According to RPBE//r²SCAN+rVV10, the etch step (*CH2)(*O)2SiF + HF(g) + H2O(g) → (*CH2)(*O)SiF2 + *OH + H2O(g) (HF breaking the Si-O back bond, with H2O as the proton's relay; CH2 in place of one of the site's O neighbours) on OH-terminated SiO2(101) (α-cristobalite, single silanols, 4.9 OH nm⁻²) (1.63 nm² slab model) (remark: not checked against measurements) has a simultaneous adsorption energy of both reactant molecules (below zero when bound) of -0.79 eV, a ΔE (separated reactants → separated products) of 0.56 eV, an overall reaction energy at the best site identified (reactants and products both separated) of -0.04 eV and an energy of the adsorbed products relative to the separated reactants of 0.43 eV.